Calculated properties

[detailed balance with unit sticking on rev-vdW-DF2] O2 adsorbed on Co(0001) (remark: this method missed its lab check on binding energies; some starts fell apart, so it may be short-lived): log10 of the desorption rate constant in s⁻¹ (200 °C) = 7.4, log10 of the desorption rate constant in s⁻¹ (300 °C) = 8.8, log10 of the desorption rate constant in s⁻¹ (400 °C) = 9.8
[a mean-field microkinetic model on rev-vdW-DF2 (worse than guessing on published processes)] thermal ALD of Mo3Si on Si-terminated Mo3Si(110) from Mo((CH3)3CN)2(N(CH3)2)2, then SiCl4, then H2, doses: 10 Pa for 2 s then 100 Pa for 10 s then 100 Pa for 10 s, with 5 s purges (remark: this model missed its lab check; growth from the precursor alone may be false; the model has no sink for the precursor's carbon, so any that stays limits growth; saturation is unsure, as dense layers rebuild the surface; unlimited, CVD-like growth from an endless supply of gas, with solid C favoured; the precursor alone deposits more if its residues can form a compound): net Mo growth per cycle (300 °C) = 4.1 atoms/nm², net Si growth per cycle (300 °C) = 1.8 atoms/nm²
[r2SCAN-D4//ωB97X-D3(BJ)] gaseous RuH(CO)3, name: tricarbonylhydridoruthenium (remark: not checked against measurements): vertical ionization energy = 9.21 eV, adiabatic ionization energy = 7.43 eV, vertical electron affinity = 1.92 eV, adiabatic electron affinity = 2.41 eV, anion vertical detachment energy = 3.15 eV
[transition-state theory on RPBE with r2SCAN+rVV10's prefactor] Ir/Ir(111), single adatom (remark: the same calculation in r2SCAN+rVV10 missed its lab check on barriers): rate per path of hopping in the easiest direction (25 °C) = 1.5e+06 s⁻¹, rate per path of hopping in the easiest direction (100 °C) = 2.7e+07 s⁻¹, rate per path of hopping in the easiest direction (250 °C) = 7e+08 s⁻¹, rate per path of hopping in the easiest direction (400 °C) = 4.3e+09 s⁻¹
[scalar-relativistic r2SCAN] single gas-phase pair of neutral Ti and Tc atoms, lowest state found, φ defined by V(r) = (Z_1Z_2e²/4πε_0r)φ(r) (remark: not checked against measurements; r2SCAN's free Ti atom has a configuration that isn't the lowest in CCSD(T); r2SCAN's free Tc atom has a configuration that isn't the lowest in CCSD(T)): screening function (0.9 Å apart) = 0.0111, screening function (1 Å apart) = 0.00713, screening function (1.1 Å apart) = 0.00448, screening function (1.2 Å apart) = 0.00267, screening function (1.3 Å apart) = 0.00142, screening function (1.4 Å apart) = 0.000583
[RPBE//r2SCAN+rVV10] fluorinated hexagonal wurtzite (P6_3mc) ZnO(101̄0) with 11.9 F/nm², reaction Zn(NH2)* + F* + NH3(g) → Zn(NH2)2* + HF(g) at a top Zn atom (originally bonded to 4 F and 1 O), A = 1.34 nm² per surface cell (remark: not checked against measurements; the surface is metastable, as it has a lower form): reaction energy of the ligand's uptake = 0.37 eV
[r2SCAN + one-dimensional multiphonon theory with HSE06 coupling] hafnon (HfSiO₄), P(Si) defect, total magnetic moment 0 μB for q = +1 and 1 μB for q = 0 (remark: one charge is never the lowest (negative U); the carrier changes its orbital on the way; from an extrapolated curve; other routes probably dominate; such values missed their lab check badly, and real capture can be far faster): direct multiphonon capture cross-section at 300 K (electron capture at charge +1) = 3.9e-21 cm²
[r²SCAN] wurtzite-structure GaN containing 25 at.% magnesium and 25 at.% tin relative to total cations, zero stress, one Ga₂₄Mg₁₂Sn₁₂N₄₈ special quasirandom structure (SQS) (remark: not checked against measurements): electromechanical coupling kt² = 4.3 %